Simulation summary

rev-vdW-DF2 gives Sn(NMe2)4 adsorbed on bare Pd(111) (coverage 0.95 per nm², intact) (remark: the same calculation in r2SCAN+rVV10 missed its lab check; partly dissociated, with a bond stretched by over 18%) an E_ads (negative for stable adsorption) of -3.49 eV.
RPBE//rev-vdW-DF2 predicts that 1,3-cyclohexadiene adsorbed on Ru(0001) precovered with 2.0 CH2CHCHCH2 per nm² (1.02 nm² cell, chd: 1,3-cyclohexadiene) (remark: the same calculation in rev-vdW-DF2 missed its lab check on clean surfaces) has an adsorption energy (negative values indicate binding) of -0.01 eV and an E_ads − E_ads(clean surface), positive if weaker of 0.71 eV.